Simulation summary

formula  symmetry  functional  remark  result  experimental value
Y₅Zn₂  #15  r2SCAN  the magnetic order is undecided  magnetization M 0.08 μ_B/atom  -
Sr₄Ta₂O₉  #165  DD-r2SCANH with spin-orbit coupling  -  calculated band gap Eg 7.11 eV  Sr4Ta2O9 (cubic): band gap = 4.81 eV (powder)
CaPtZn₂ (011)  #62  r2SCAN  -  r2SCAN molecular adsorption energy of CH₄ -0.18 eV  -
TlDyS₂  #166  G₀W₀@r2SCAN, before the exciton  4f levels left out  calculated G0W0 band gap without excitonic effects 2.56 eV  -